DFT results

With CHGNet 0.3.0 (machine-learned potential), we obtain for a (010)-oriented surface of eta-AuSn4 (Ccce, No. 68) (film 11.7 angstroms in thickness) a γ_surf of 0.17 J m⁻².
Calculations on a (11-20)-oriented surface of SrCaCu2As2 (P-3m1, No. 164) (film 8.3 angstroms in thickness) with GGA-PBEsol yield a γ_surf of 1.04 J m⁻².
With r²SCAN, we obtain for a (010)-oriented surface of CuInGa3 (P21/m, No. 11) (film 7.8 angstroms in thickness) a γ_surf of 0.69 J m⁻².
With MACE-MPA-0 (machine-learned potential), we obtain for a (100)-oriented surface of Y4Al2O (I4/mmm, No. 139) (film 9.1 angstroms in thickness) a γ_surf of 0.92 J m⁻².
With PET-OMAD-S (machine-learned potential), we obtain for a (110)-oriented surface of La5RuSe4 (I4/m, No. 87) (film 13.4 angstroms in thickness) a γ_surf of 0.60 J m⁻².
Calculations on a (100)-oriented surface of Pt2Ni8Ga (C2/m, No. 12) (film 12.3 angstroms in thickness) with GGA-PBEsol yield a γ_surf of 2.70 J m⁻².
Calculations on a (001)-oriented surface of PtGeTe (P213, No. 198) (film 6.3 angstroms in thickness) with PET-OMat-S (machine-learned potential) yield a γ_surf of 0.60 J m⁻².
With r²SCAN, we obtain for a (010)-oriented surface of Ta4Pd (Fmmm, No. 69) (film 6.7 angstroms in thickness) a γ_surf of 2.45 J m⁻².
Calculations on a (110)-oriented surface of titanium dioxide-II (film 3.5 angstroms in thickness) with HSE06 yield a γ_surf of 0.66 J m⁻². Experimentally, TiO2 (rutile, P42/mnm) has a mean surface energy of 2.2 J/m² (calorimetry).
Calculations on a (0001)-oriented surface of Ta5Mo2 (R-3m, No. 166) (film 19.5 angstroms in thickness) with GGA-PBEsol yield a γ_surf of 3.50 J m⁻².
With MACE-MPA-0 (machine-learned potential), we obtain for a (100)-oriented surface of HfTa2Al2 (P4/mbm, No. 127) (film 10.7 angstroms in thickness) a γ_surf of 2.18 J m⁻².
With r2SCAN+D3(BJ), we obtain for a (100)-oriented surface of Ga2Al3O8 (C2/m, No. 12) (film 4.5 angstroms in thickness) a γ_surf of 1.44 J m⁻².
Calculations on a (11-20)-oriented surface of LaY2ScIn4 (R-3m, No. 166) (film 13.1 angstroms in thickness) with vdW-DF3-opt1 (remark: doubtful: it includes the strain energy of another functional's geometry) yield a γ_surf of 1.03 J m⁻².
Calculations on a (010)-oriented surface of Pd5Se (C2/m, No. 12) (film 8.7 angstroms in thickness) with GGA-PBEsol yield a γ_surf of 1.25 J m⁻².
Calculations on the (10-10) surface of ZrNiAuAl (P-3m1) (3.7 Å film) with PET-MAD-S 1.6 (machine-learned potential) yield a γ_surf of 2.20 J m⁻².
With r2SCAN+D3(BJ), we obtain for a (100)-oriented surface of CaY2O2 (I4/mmm, No. 139) (film 5.8 angstroms in thickness) a γ_surf of 0.91 J m⁻².